Computed values

| Compound | Space group | Case | Method | Result |
|---|---|---|---|---|
| MnRh2Ga | Fm-3m | -1.5% uniaxial strain along [001] | r2SCAN | density of states within about 0.2 eV of the Fermi level 0.574 states/eV per atom; mean Fermi velocity 3.215 10⁵ m/s; spin polarisation near the Fermi level 62.80 %; largest spin moment on one atom 3.840 μB; energy relative to the unstrained cell 1.812 meV/atom; uniaxial stress, positive in tension -2.915 GPa |
| TiW6Ga | Amm2 | - | r2SCAN | volume 15.8 Å³/atom |